Simulation summary

crystal	symmetry	method	bulk elastic modulus [GPa]
trigonal Sr3Ta2MoO9	P-3m1, #164	r2SCAN+U	182
Ge3SiO8	P3221	r2SCAN	42